Computed values

Crystal & Symmetry & Functional & Result \\
\hline
Nb5Cu & Cmmm & r2SCAN meta-GGA & CIE L* 83; CIELAB a* 1; b* 5; CIELAB chroma C* 5 \\
YIrAs & I4_1md & r2SCAN meta-GGA & electric field gradient V_zz at Y 2.77 ×10²¹ V/m²; electric field gradient asymmetry η at the yttrium nucleus 0.35; electric field gradient V_zz at As 0.98 ×10²¹ V/m²; electric field gradient asymmetry η at the arsenic nucleus 0.59; absolute value of eQV_zz/h at the arsenic nucleus 7.34 MHz; maximum arsenic nuclear quadrupole resonance (NQR) frequency 3.88 MHz \\